First-principles data

rev-vdW-DF2 run on GaInSSe (R3m), iodine substitutional on sulfur (next to 3 In), on 1 of 8 sublattice sites (remark: doubtful) finished: net spin magnetization integrated over the cell = 0.072 μB, max. atomic spin moment ms = 0.003 μB
PBEsol run on Na2ClBr (R-3m), neutral Cl vacancy, 28-atom cell finished: net spin magnetization integrated over the cell = 1 μB, max. atomic spin moment ms = 0.012 μB
r²SCAN+rVV10 run on HfSSe (P-3m1), phosphorus substitutional on sulfur, with 12.5% phosphorus (remark: doubtful) finished: net spin magnetization integrated over the cell = 0.003 μB, max. atomic spin moment ms = 0.001 μB
PBEsol run on AlF3 (Pm-3m), neutral Al vacancy, 32-atom cell finished: net spin magnetization integrated over the cell = 3 μB, max. atomic spin moment ms = 0.385 μB
PBEsol run on BiAgBa (P6₃/mmc), neutral hydrogen interstitial, calculated in a cell of 24 atoms (remark: doubtful) finished: net spin magnetization integrated over the cell = 0.289 μB, max. atomic spin moment ms = 0.033 μB
WC run on M-type TaLuO₄ (C2/c), strontium substitutional on lutetium, on 1 of 4 sublattice sites (remark: doubtful: the moment doesn't fit the electron count, so bands are partly filled on this k-mesh) finished: net spin magnetization integrated over the cell = 0.891 μB, max. atomic spin moment ms = 0.086 μB
PBEsol+D3 run on CdCl2 (R-3m), Sb substituting for Cd, 25% Sb finished: net spin magnetization integrated over the cell = 1 μB, max. atomic spin moment ms = 0.904 μB
PBE run on ZrHfSi₂O₈ (I-4m2), boron substitutional on silicon (site 2 of 2), with 16.7% boron finished: net spin magnetization integrated over the cell = 0.999 μB, max. atomic spin moment ms = 0.178 μB
PBEsol run on AlN, neutral N vacancy in a sheet, 32-atom cell finished: net spin magnetization integrated over the cell = 1 μB, max. atomic spin moment ms = 0.012 μB
r2SCAN run on Al₃BN₄ (P-42m), neutral hydrogen interstitial, +2.4% biaxial strain in the (001) plane, 32-atom supercell finished: net spin magnetization integrated over the cell = 1 μB, max. atomic spin moment ms = 0.211 μB
PW91 run on CdGa4As4Se (Cm), neutral Cd-on-Ga antisite (site 1 of 4), 30-atom cell (remark: doubtful) finished: net spin magnetization integrated over the cell = 0.000 μB, max. atomic spin moment ms = 0.000 μB
PBE+D3(BJ) run on Al₅InP₆ (P3m1), neutral aluminum monovacancy (site 1 of 5), calculated in a cell of 48 atoms (remark: doubtful: the moment doesn't fit the electron count, so bands are partly filled on this k-mesh) finished: net spin magnetization integrated over the cell = 1.444 μB, max. atomic spin moment ms = 0.378 μB
PBE run on ordered SnS₁.₅Se₀.₅ (Imm2), phosphorus substitutional on sulfur (site 3 of 3), on 1 of 12 sublattice sites finished: net spin magnetization integrated over the cell = 0.998 μB, max. atomic spin moment ms = 0.283 μB
AM05 run on wolframite-type TaScO₄, calcium substitutional on scandium, on 1 of 4 sublattice sites finished: net spin magnetization integrated over the cell = 0.999 μB, max. atomic spin moment ms = 0.130 μB
MS2 run on Al2SbAs (P-4m2), Te substituting for As, 1 in 8 (remark: doubtful) finished: net spin magnetization integrated over the cell = 0.003 μB, max. atomic spin moment ms = 0.000 μB
LDA run on Hf3ZrS5Se3 (Pm), neutral S vacancy (site 4 of 5), 24-atom cell (remark: doubtful: the moment doesn't fit the electron count, so bands are partly filled on this k-mesh) finished: net spin magnetization integrated over the cell = 1.454 μB, max. atomic spin moment ms = 0.331 μB
LDA run on CsNiCl3-type CdCsBr₃, silver substitutional on cadmium, on 1 of 6 sublattice sites (remark: doubtful) finished: net spin magnetization integrated over the cell = 1 μB
r²SCAN+rVV10 run on ordered Ge₀.₅Si₀.₅O₂ (Cmmm), neutral silicon monovacancy, calculated in a cell of 24 atoms finished: net spin magnetization integrated over the cell = 3.969 μB, max. atomic spin moment ms = 0.478 μB
HSE03 run on rhombohedral graphite (C) (R-3m), neutral C vacancy, under -0.75% of biaxial strain in the (0001) plane, 32-atom cell (remark: doubtful) finished: net spin magnetization integrated over the cell = 0.000 μB
r2SCAN run on MgBe₃O₄ (I-42m), gallium substitutional on magnesium, on 1 of 8 sublattice sites finished: net spin magnetization integrated over the cell = 1 μB, max. atomic spin moment ms = 0.136 μB
WC run on ordered Ga₀.₂Al₀.₈P (Cm), neutral phosphorus monovacancy (site 2 of 5), calculated in a cell of 30 atoms finished: net spin magnetization integrated over the cell = 0.982 μB, max. atomic spin moment ms = 0.113 μB
rev-vdW-DF2 run on ordered W₀.₅Mo₀.₅Te₂ (P-3m1), scandium substitutional on molybdenum, with 16.7% scandium (remark: doubtful: the moment doesn't fit the electron count, so bands are partly filled on this k-mesh) finished: net spin magnetization integrated over the cell = 1.604 μB, max. atomic spin moment ms = 0.445 μB
PBE+D3(BJ) run on GaIn₃Se₂S₂ (P3m1), neutral indium monovacancy (next to 1 In and 3 Se), calculated in a cell of 32 atoms (remark: doubtful) finished: net spin magnetization integrated over the cell = 0.498 μB, max. atomic spin moment ms = 0.032 μB
rev-vdW-DF2 run on GeBi2Sb2Te7 (P3m1), neutral Sb vacancy (site 1 of 2), 36-atom cell (remark: doubtful) finished: net spin magnetization integrated over the cell = 0.363 μB, max. atomic spin moment ms = 0.039 μB
WC run on fluorite CeO₂, neodymium substitutional on cerium, on 1 of 8 sublattice sites finished: net spin magnetization integrated over the cell = 2 μB, max. atomic spin moment ms = 2.334 μB
HSE06@PBE run on monoclinic SnK₂Br₆, selenium substitutional on bromine (site 3 of 3), with 8.33% selenium finished: net spin magnetization integrated over the cell = 1 μB, max. atomic spin moment ms = 0.339 μB
PBE run on Li16Nb2N8O (R-3), neutral Li vacancy (next to 6 Li, 3 N and 1 O), 27-atom cell finished: net spin magnetization integrated over the cell = 1 μB, max. atomic spin moment ms = 0.154 μB
HSE06 run on ordered Hf₀.₅Zr₀.₅Se₂ (P-3m1), chlorine substitutional on selenium (site 4 of 4), on 1 of 24 sublattice sites (remark: doubtful) finished: net spin magnetization integrated over the cell = 0.500 μB, max. atomic spin moment ms = 0.125 μB
r2SCAN run on ZnNa₂S₂ (Ibam), neutral zinc monovacancy, calculated in a cell of 30 atoms (remark: doubtful: the moment doesn't fit the electron count, so bands are partly filled on this k-mesh) finished: net spin magnetization integrated over the cell = 1.875 μB, max. atomic spin moment ms = 0.215 μB
PBE+U run on ordered Cd₀.₂₅Zn₀.₇₅O (Pm), copper substitutional on zinc (site 1 of 3), on 1 of 12 sublattice sites finished: net spin magnetization integrated over the cell = 1 μB, max. atomic spin moment ms = 0.726 μB
PBE run on NbMn₃Li₂O₈ (C2/m), germanium substitutional on manganese (site 2 of 2), on 1 of 6 sublattice sites finished: net spin magnetization integrated over the cell = 11 μB, max. atomic spin moment ms = 3.540 μB
r2SCAN run on YScF6 (Fm-3m), Ti substituting for Y, 1 in 4 finished: net spin magnetization integrated over the cell = 1 μB, max. atomic spin moment ms = 0.898 μB